Within PBEsol0, Tl3AlGa2Se4Te2 in Cm (remark: doubtful: it includes the strain energy of another functional's geometry) is found to have an excess enthalpy over a mechanical mixture of Cm Tl₃Ga₃Se₄Te₂ and Cm Tl₃Al₃Se₄Te₂ of 3.145 meV/atom.